DFT results

HSE run on Rb₂SiS₃ (C2/m) finished: calculated least direct gap = 4.00 eV, calculated band gap with spin-orbit coupling = 3.90 eV
HSE run on BaSr3Ti4O12 (I4mm) finished: net moment = 0.0 μB per atom
r2SCAN+U run on weberite-type calcium pyroantimonate finished: net moment = 0.0 μB per atom
an independent-particle absorption spectrum (r2SCAN, shifted to HSE06's gap) run on GeSe2 (Fdd2), gap: HSE06, wavelength: 589, thickness: 500 finished: calculated height of the onset of absorption above the band gap = 0.05 eV, refractive index at 589 nm = 2.80, birefringence at 589 nm = 0.096 [experiment: GeSe2 (phase not stated): refractive index = 2.65 (at 589 nm, least principal value)]